Simulation summary

Formula; Space group; Case; Method; Remark; Result; lab value
Al2 Ni2 O5; Pmma, orthorhombic; -; r2SCAN+U; -; cell volume per atom 9.3 Å3/atom; -
Ga5 Np1 Pt1; P4/mmm, tetragonal; -; r2SCAN meta-GGA; -; "max. atomic moment 3.45 Bohr magnetons; magnetisation μ0M 0.00 T; magnitude of the spin polarisation of the Fermi-level density of states 0.0 %; energy of the lowest non-ferromagnetic order relative to the ferromagnetic state -50 meV per magnetic atom"; -
P2 S6 Zn2; C2/m, monoclinic; -; HSE06 hybrid DFT; -; cell volume per atom 22.5 Å3/atom; -
Br1 Cl1 Hg4; R3m, rhombohedral; -; r2SCAN+D3; -; cell volume per atom 27.2 Å3/atom; -
S8 Ta3 Ti1; R3m, rhombohedral; -; r2SCAN+rVV10; the magnetic order is undecided; net magnetization 0.08 μB per atom; -
NbRh3B; Pm-3m; -; r2SCAN meta-GGA; -; "density 10.12 g/cm3; decomposition energy ΔEd (compound minus competing phases) 264 meV atom⁻¹; cohesive energy per atom 6.09 eV/atom; total DOS at the Fermi energy 0.79 per eV per atom"; -
Ni1 P1 Pa1; I4_1md, tetragonal; -; r2SCAN meta-GGA; -; "density 10.61 g/cm3; decomposition energy ΔEd (compound minus competing phases) 19 meV atom⁻¹; cohesive energy per atom 5.96 eV/atom; total DOS at the Fermi energy 0.53 per eV per atom"; -
OsInGa2; Pmn21; start: r²SCAN; G₀W₀@r2SCAN; -; "minimum direct band gap Eg (G0W0 on r2SCAN) 1.27 eV; difference between the direct and fundamental band gaps (G0W0 from r2SCAN) 0.40 eV"; -
cubic BaPbO3; Pm-3m; -; r2SCAN meta-GGA; -; "density 8.24 g/cm3; decomposition energy ΔEd (compound minus competing phases) 19 meV atom⁻¹; cohesive energy per atom 4.57 eV/atom; total DOS at the Fermi energy 0.10 per eV per atom"; density = 8.3 g/cm³ (perovskite)
Cr1 Lu1 Se3; Cmcm, orthorhombic; -; r2SCAN meta-GGA; -; cell volume per atom 20.9 Å3/atom; -
Br6 In2 Ti1; P4/mnc, tetragonal; -; HSE06 hybrid DFT; -; theoretical Eg 1.85 eV; -
Co2 Ga1 Mo1; Fm-3m, cubic; -; r2SCAN meta-GGA; -; "G 91 GPa; Young's modulus (Y) 240 GPa"; -
BaZnGa; P63/mmc; no spin; r2SCAN meta-GGA; -; formation energy -0.37 eV/atom; -
Cs1 Mn1 O4 V1; F-43m, cubic; -; r2SCAN+U; -; cell volume per atom 22.0 Å3/atom; -
Se2 Tl1 Y1; R-3m, rhombohedral; -; HSE06 hybrid DFT; -; "theoretical smallest direct gap 2.56 eV; density 6.38 g/cm3; decomposition energy ΔEd (compound minus competing phases) 10 meV atom⁻¹"; Se2 Tl1 Y1 (monoclinic): density = 6.34 g/cm³ (X-ray)
Ho2 In1 O6 Sc1; C2/m, monoclinic; -; optB86b-vdW; 4f moments left out; net magnetization 0.00 μB per atom; -
Au1 O4 P1; C2/c, monoclinic; -; HSE06 hybrid DFT; -; theoretical Eg 3.62 eV; -
In3 Zr2; P4/m, tetragonal; -; r2SCAN meta-GGA; -; cell volume per atom 22.2 Å3/atom; -
Ca2 Cu3 O6; C2/m, monoclinic; -; DFT (PBEsol); -; formation energy -1.51 eV/atom; -
Co3 Ni2 Pt1; C2/m, monoclinic; double counting: fixed, kelvin: 600; PBEsol+DMFT at 600 K with a fixed double counting; -; magnetic-ion share of the DMFT DOS at the gap edge where that share is smaller (0 if gapless or if a wide band sets the gap) 0.0 %; -
Lu2 Np1 Pt5 Sc2; Cmcm, orthorhombic; -; r2SCAN meta-GGA; -; "max. atomic moment 3.53 Bohr magnetons; magnetisation μ0M 0.00 T; magnitude of the spin polarisation of the Fermi-level density of states 0.0 %; energy of the lowest non-ferromagnetic order relative to the ferromagnetic state -10 meV per magnetic atom"; -
O12 Si5 Ti1; I222, orthorhombic; -; r2SCAN meta-GGA; -; "density 2.58 g/cm3; decomposition energy ΔEd (compound minus competing phases) 45 meV atom⁻¹; cohesive energy per atom 6.48 eV/atom"; -
Ga3 Hf3 Ti2; P6_3/mcm, hexagonal; -; r2SCAN meta-GGA; -; "density 9.63 g/cm3; decomposition energy ΔEd (compound minus competing phases) -49 meV atom⁻¹; cohesive energy per atom 5.18 eV/atom; total DOS at the Fermi energy 0.55 per eV per atom"; -
Cu1 Eu1 F1 Se1; P4/nmm, tetragonal; -; r2SCAN meta-GGA; the magnetic order is undecided; "max. atomic moment 6.73 Bohr magnetons; magnetisation μ0M 1.15 T; energy of the lowest non-ferromagnetic order relative to the ferromagnetic state 0.0 meV per magnetic atom"; -